Within LAK on r²SCAN geometries, an H atom (neighbours Ga at 1.77 Å (which has 3 O), In at 1.84 Å (5 O), In at 2.44 Å (5 O); nearest O at 2.32 and 2.41 Å) at an O vacancy holding one H (charge 0; as H on metal; the missing O was bonded to 3 In and 1 Ga; nearest metals Ga at 1.7 Å, In at 2.0 Å, In at 2.3 Å, In at 2.5 Å and Ga at 3.4 Å) in amorphous form of InGaZnO4 (remark: a learned potential made the glass; this form is never the stable one in HSE06) is found to have a s contribution to the local spin moment in the PAW sphere of 0.002 electrons.